formula  system  theory  remark  result
reaction MoH2Cp2* → MoH2(Cp)* + (Cp)* on Si-terminated tetragonal MoSi2(112) precovered with 3.0 (Cp) per nm²  1.65 nm² surface supercell  RPBE//rev-vdW-DF2  the saddle has no imaginary mode on a rigid slab; the search may have missed a lower arrangement of the layer; a lower path may have been missed; DFT didn't follow the whole path  saddle-point energy with respect to the gaseous reactant 3.08 eV
cluster of 4 Ag atoms on Rh(111)  lowest-energy structure found, unreacted with the surface  RPBE  the same calculation in r2SCAN+rVV10 missed its lab check  E_b/n relative to isolated adatoms (positive = attractive) 0.11 eV; ΔE for detaching one adatom to infinite separation on the surface 0.15 eV; E/atom above the bulk metal -0.06 eV; per-atom atomisation energy of the adsorbed cluster into gas-phase atoms, leaving the clean slab 2.07 eV; fragmentation energy into adsorbed clusters of 2 and 2 atoms 0.24 eV
reaction Ni(CH2CHCH2)2* → Ni(CH2CHCH2)* + CH2CHCH2* on Ni-terminated δ-Ni2Si(100) (axes b < a < c) precovered with 6.7 CH3 per nm²  1.05 nm² surface supercell  optB88-vdW//rev-vdW-DF2  the same calculation in rev-vdW-DF2 missed its lab check on clean surfaces' barriers; the layer rearranges into a higher form than its reference, and a lower one may exist; DFT didn't follow the whole path  forward activation barrier from the adsorbed reactant 1.59 eV; saddle-point energy with respect to the gaseous reactant 0.93 eV
amorphous oxide with a metal composition of In:Ga:Zn = 1:3:6  O atom (bonded to 1 In and 3 Zn; 2.81 Å from the defect) at an O vacancy with one H 3.6 Å away (charge -1; as H on metal; the missing O was bonded to 4 Zn; the metals nearest to the vacant site are Zn at 1.6 Å, In at 1.6 Å, Zn at 1.9 Å, Zn at 3.3 Å and Zn at 3.5 Å)  HSE06 on r²SCAN geometries  such values missed their lab check; a learned potential made the glass; metals trap two of the electrons, and in HSE06 such forms are almost never as stable as charge +1  oxygen-17 quadrupolar coupling C_Q -1.54 MHz
P on Si's site with added H near the interface of HfO2/SiO2 on Si(001)  distance from interface 1 2.1 Å, within Si, upper (001) face adjoining SiO2  HSE06  one site in one model; includes a wider rearrangement of the stack; not checked against measurements  energy required to remove the H atom to a free neutral atom at fixed defect charge +1 0.87 eV; energy required to remove the H atom to a free neutral atom at fixed defect charge 0 3.02 eV; BE relative to gas-phase atomic H (E_F − E_V = 0 in Si, positive = favorable binding) 2.37 eV; BE relative to gas-phase atomic H (E_F = (E_C + E_V)/2 of Si, positive = favorable binding) 2.93 eV; H detachment energy to a free atom (electron chemical potential at the Si conduction band bottom, positive if bound) 3.02 eV
surface reaction CH3OH_ads → CH2OH_ads + H_ads on Ir(111) with 3.9 × 10¹⁴ cm⁻² of preadsorbed CO  1.03 nm² surface supercell  rev-vdW-DF2  not checked against measurements  energy change of the surface reaction, each species adsorbed on its own -0.05 eV
the reaction Ru(acac)2(CO)2* → Ru(acac)(CO)2* + acac* on Ru(10-15) precovered with 5.9 CO per nm²  1.69 nm² cell, acac: acetylacetonate  optB88-vdW//rev-vdW-DF2  the same calculation in rev-vdW-DF2 missed its lab check on clean surfaces' barriers; DFT didn't follow the whole path  forward activation barrier from the adsorbed reactant 1.17 eV
Y2O3 in the amorphous state  reaction Y-O + HBr → Y-Br + H-O of one molecule with one Y-O bond, one typical site with d(Y–O) = 2.45 Å, CN(attacked Y) = 7 O, CN(leaving O) = 4 Y, ∠Y–O–Y = 88°, 91° and 141° to this bond  r²SCAN+rVV10  this method missed its lab check on reaction energies; a learned potential made the glass; other bonds change too; the search is unsure in glasses with a metal; the molecule falls apart with no barrier; the attacked bond doesn't fully break  reaction free energy (25 °C, 1 bar of each gas) -0.12 eV; reaction free energy (400 °C, 1 bar of each gas) 0.50 eV; reaction free energy (900 °C, 1 bar of each gas) 1.30 eV
reaction Al(CH3CH(CH2)CH3)3* → Al(CH3CH(CH2)CH3)2* + CH3CH(CH2)CH3* on Al-terminated θ-CuAl2(001) precovered with 5.5 I per nm²  1.83 nm² surface supercell  optB88-vdW//rev-vdW-DF2  the same calculation in rev-vdW-DF2 missed its lab check on clean surfaces' barriers; the surface itself rearranges; the layer rearranges into a higher form than its reference, and a lower one may exist; the search may have missed a lower arrangement of the layer; only an estimate, as no saddle converged  saddle-point energy with respect to the gaseous reactant -0.26 eV
cubic CdTe  H interstitial next to the H interstitial, charge 0, D2d symmetry, atom: one of the defect's two H, with 1 H as neighbours  r2SCAN  -  largest eigenvalue of the on-site force-constant matrix (all other atoms held fixed) 33.8 eV/Å²; middle eigenvalue of the on-site force-constant matrix with all other atoms held fixed 0.71 eV/Å²; smallest eigenvalue of the on-site force-constant matrix with all other atoms held fixed 0.27 eV/Å²; E_ZP(H) − E_ZP(D) in the harmonic approximation 52 meV
displacement of 3 H2O from [Zn(H2O)6]²⁺(aq) by C5H7NO4²⁻(aq) to form [Zn(C5H7NO4)(H2O)3](aq)  ligand, in any protonation state: L-glutamate  LC-ωPBE-D3(BJ)/SMD//B3LYP-D4 with no outer waters  the same calculation in ωB97M-V/SMD missed its lab check; the method's mean absolute error on like measurements is 10.4 log units  base-10 logarithm of the binding constant K at 25 °C 19.5
amorphous oxide with a metal composition of In:Ga:Zn = 5:1:3  O atom (bonded to 3 In and 1 Zn; 3.18 Å from the defect) at an O vacancy (charge +2; the missing O was bonded to 1 In and 3 Zn; nearest metals Zn at 2.2 Å, In at 2.2 Å, Zn at 2.3 Å, Zn at 2.3 Å and In at 2.8 Å)  r2SCAN  such values missed their lab check; a learned potential made the glass  oxygen-17 quadrupolar coupling C_Q -3.16 MHz; asymmetry parameter η of the electric field gradient tensor 0.56